Simulation summary

Formula, Space group, Method, L* (CIELAB colour), a* coordinate in CIELAB color space, CIELAB b*, Colour coordinate C* (CIELAB)
IrPd₂Sn₃Y₃, P6̄2m, DFT-r2SCAN, 74, -1, 3, 3
BePt₄Si₃Th₂, P4̄m2, DFT-r2SCAN, 72, 1, 0.00, 1